Simulation summary

Crystal, Case, Theory, Remark, Lower bound on the base-10 logarithm of the uptake rate on Ru(0001) relative to ZrO2 at 150 °C, Lower bound on the base-10 logarithm of the uptake rate on Ru(0001) relative to ZrO2 at 250 °C, Lower bound on the base-10 logarithm of the uptake rate on Ru(0001) relative to ZrO2 at 350 °C, Upper limit of log10(R_Ru(0001)/R_ZrO2) for uptake at 150 °C, Upper limit of log10(R_Ru(0001)/R_ZrO2) for uptake at 250 °C, Upper limit of log10(R_Ru(0001)/R_ZrO2) for uptake at 350 °C
bare Ru(0001) vs. monoclinic ZrO2(-111) hydroxylated to 4.5 nm⁻² bridging OH, "initial uptake of tricarbonyl(trimethylenemethane)ruthenium after the inhibitor 3-hexyne (100 Pa; a layer with a one-molecule gap in each cell wherever it stays), precursor pressure of 10 Pa", transition-state theory on rev-vdW-DF2//r²SCAN+rVV10 (no better than guessing on published processes), "this method missed its lab check on sticking probabilities; first steps on ideal surfaces, not a film's selectivity; the limits are for a further step that takes 1 s or no time; this approach missed its lab check on selectivity; uptake on Ru(0001) is rough; uptake on ZrO2 is rough", -7.8, -6.3, -5.3, -2.0, 0.7, 0.6